Calculated properties

When Se-Te-As-Ge glass (25 at.% Te, 22 at.% As and 11 at.% Ge, balance Se) is calculated with DFT-r2SCAN (remark: a learned potential made the glass), the low-frequency dielectric constant is 12.5.
When Sb-Te-Se-Sn glass (29 at.% Te, 26 at.% Se and 6 at.% Sn, balance Sb) is calculated with r²SCAN with HSE06's shift (remark: a learned potential made the glass), the RI at 1550 nm is 4.594.
We ran DFT-r2SCAN on amorphous La73Y18Al9 oxide (remark: a learned potential made the glass) and found that its low-frequency dielectric constant is 23.8.
When amorphous In68Zn32 oxide is calculated with DFT-r2SCAN (remark: a learned potential made the glass), the low-frequency dielectric constant is 14.6.
We ran DFT-r2SCAN on amorphous Ta64Si23Hf13 oxide (remark: a learned potential made the glass) and found that its low-frequency dielectric constant is 13.3.
When aluminum silicon strontium oxide glass (Si/(Al+Si+Sr) = 0.28, Sr/(Al+Si+Sr) = 0.27) is calculated with r²SCAN+rVV10 (remark: a learned potential made the glass), the mass density is 3.241 g/cm³, the elastic modulus (E) is 77.7 GPa, the mean cation coordination number is 4.87, the average bond length d_avg is 2.060 Å and the energy of formation is -3.21 eV atom⁻¹.
When hafnium silicon lanthanum oxide glass (Si/(Hf+Si+La) = 0.26, La/(Hf+Si+La) = 0.18) is calculated with r²SCAN+rVV10 (remark: a learned potential made the glass), the mass density is 6.987 g/cm³, the elastic modulus (E) is 106 GPa, the mean cation coordination number is 5.85, the average bond length d_avg is 2.106 Å and the energy of formation is -3.55 eV atom⁻¹.
When Ge-Si-Se-S glass (29 at.% Si, 28 at.% Se and 7 at.% S, balance Ge) is calculated with DFT-r2SCAN (remark: a learned potential made the glass), the low-frequency dielectric constant is 13.0.
We ran r²SCAN+rVV10 on silicon aluminum magnesium phosphorus oxide glass (Al/(Si+Al+Mg+P) = 0.28, Mg/(Si+Al+Mg+P) = 0.06, P/(Si+Al+Mg+P) = 0.06) (remark: a learned potential made the glass) and found that its mass density is 2.342 g/cm³, its elastic modulus (E) is 72.6 GPa, its mean cation coordination number is 4.10, its average bond length d_avg is 1.686 Å and its energy of formation is -2.96 eV atom⁻¹.
We ran r²SCAN with HSE06's shift on tantalum hafnium oxide glass (Hf/(Ta+Hf) = 0.49) (remark: a learned potential made the glass) and found that its calculated Eg (Tauc) is 4.75 eV and its RI at 633 nm is 2.121.
We ran r²SCAN with HSE06's shift on amorphous Al52Lu21Hf18Si9 oxide (remark: a learned potential made the glass) and found that its calculated Eg (Tauc) is 5.82 eV and its RI at 633 nm is 1.800.
When non-crystalline Co-Hf-B (15 at.% Hf and 11 at.% B, balance Co) is calculated with DFT-r2SCAN (remark: a learned potential made the glass), the mass density is 10.13 g/cm³, the ⟨CN⟩ is 12.1, the average bond length d_avg is 2.542 Å and the energy of formation is -0.0608 eV atom⁻¹.
When IGZO glass (In:Ga:Zn = 40:36:24) is calculated with DFT-r2SCAN (remark: a learned potential made the glass), the low-frequency dielectric constant is 12.9.
We ran DFT-r2SCAN on ZTO glass (Sn:Zn = 61:39) (remark: a learned potential made the glass) and found that its low-frequency dielectric constant is 14.8.
When silicon magnesium zirconium oxide glass (Si0.79Mg0.16Zr0.05O1.84) is calculated with r²SCAN+rVV10 (remark: a learned potential made the glass), the mass density is 2.490 g/cm³, the elastic modulus (E) is 70.0 GPa, the mean cation coordination number is 4.10, the average bond length d_avg is 1.715 Å and the energy of formation is -2.98 eV atom⁻¹.
We ran r²SCAN with HSE06's shift on yttrium hafnium aluminum oxide glass (Hf/(Y+Hf+Al) = 0.31, Al/(Y+Hf+Al) = 0.3) (remark: a learned potential made the glass) and found that its calculated Eg (Tauc) is 5.70 eV and its RI at 633 nm is 1.938.
When hafnium lanthanum oxide glass (Hf0.89La0.11O1.945) is calculated with r²SCAN+rVV10 (remark: a learned potential made the glass), the mass density is 9.103 g/cm³, the elastic modulus (E) is 145 GPa, the mean cation coordination number is 6.57, the average bond length d_avg is 2.158 Å and the energy of formation is -3.74 eV atom⁻¹.
When Zr/Si-doped HfO2 glass (7 cation % Zr and 5 cation % Si) is calculated with r²SCAN+rVV10 (remark: a learned potential made the glass), the mass density is 8.797 g/cm³, the elastic modulus (E) is 148 GPa, the mean cation coordination number is 6.27, the average bond length d_avg is 2.091 Å and the energy of formation is -3.68 eV atom⁻¹.
When SiC0.067N0.056 glass (2.272 g/cm3) is calculated with r²SCAN+rVV10 (remark: a learned potential made the glass), the elastic modulus (E) is 119 GPa, the ⟨CN⟩ is 3.93, the average bond length d_avg is 2.288 Å, the energy of formation is 0.198 eV atom⁻¹ and the hydrostatic pressure P is -3.3 GPa.
When Se-Ga-In glass (8 at.% Ga and 7 at.% In, balance Se) is calculated with r²SCAN+rVV10 (remark: a learned potential made the glass), the mass density is 4.552 g/cm³, the elastic modulus (E) is 17.8 GPa, the average bond length d_avg is 2.455 Å and the energy of formation is -0.153 eV atom⁻¹.
We ran r²SCAN+rVV10 on amorphous Al48Hf37Ti15 oxide (remark: a learned potential made the glass) and found that its mass density is 6.134 g/cm³, its elastic modulus (E) is 161 GPa, its mean cation coordination number is 5.55, its average bond length d_avg is 1.968 Å and its energy of formation is -3.43 eV atom⁻¹.
When tantalum tellurium oxide glass (Ta0.2Te0.8O2.1) is calculated with r²SCAN with HSE06's shift (remark: a learned potential made the glass), the calculated Eg (Tauc) is 3.69 eV and the RI at 633 nm is 2.182.
We ran r²SCAN+rVV10 on amorphous Si89N11 at 2.247 g/cm³ (remark: a learned potential made the glass) and found that its elastic modulus (E) is 116 GPa, its ⟨CN⟩ is 3.84, its average bond length d_avg is 2.279 Å, its energy of formation is 0.0837 eV atom⁻¹ and its hydrostatic pressure P is -3.0 GPa.
When Sb-Se-Te glass (27 at.% Se and 24 at.% Te, balance Sb) is calculated with r²SCAN with HSE06's shift (remark: a learned potential made the glass), the RI at 1550 nm is 4.637.